Simulation summary

| crystal | case | functional | remark | result |
|---|---|---|---|---|
| Al₂O₃ on In₀.₅Ga₀.₅As(001) (cation-term.) | O atom (bonded to 1 Al at 1.82 Å, 1 Ga at 1.91 Å and 1 In at 2.25 Å; 0.8 Å into the amorphous Al2O3 from the interface) in a stack | PBEsol ΔSCF on HSE06 geometries | atoms' shifts narrowly missed their lab check; one small model of the interface; the alloy is an ordered stand-in | O 1s binding energy shift relative to the average inside the amorphous Al₂O₃ -0.48 eV; initial-state contribution to the O 1s core-level shift relative to the mean line inside the amorphous Al₂O₃ 1.00 eV; ΔBE(O 1s) from final-state screening (vs. a-Al₂O₃ interior average) -1.48 eV |
| SiO₂/Si(001) | O atom (bonded to 2 Si at 1.62 to 1.63 Å with an angle of 128°; 2.9 Å from the defect's centre; 2.1 Å into the amorphous SiO2 from the interface) at an O dangling bond (backed by one Si) with F in place of the O (charge 0; 3.9 Å into the amorphous SiO2 from the interface) in a stack | PBEsol ΔSCF on HSE06 geometries | atoms' shifts narrowly missed their lab check; one small model of the interface | O 1s core-level shift (CLS) referenced to the same atom in the defect-free cell -0.27 eV; contribution of initial-state effects to the oxygen 1s XPS shift compared with the same atom without the defect -0.34 eV; core-hole screening contribution to the O 1s shift with respect to the same atom in the absence of the defect 0.07 eV |